* Cd4Hg2MgZnTe8 in P1: PET-OMat-S+D3(BJ) (machine-learned potential) polycrystalline transverse sound velocity 1.454 km/s, Debye temperature (elastic) 150.8 K
* Zr10Cu4InGa in Cmmm: PET-MAD-S 1.6 (machine-learned potential) (remark: doubtful: it relaxed to a cell whose proportions differ from the given one's by over 8%) polycrystalline transverse sound velocity 1.970 km/s, Debye temperature (elastic) 247.2 K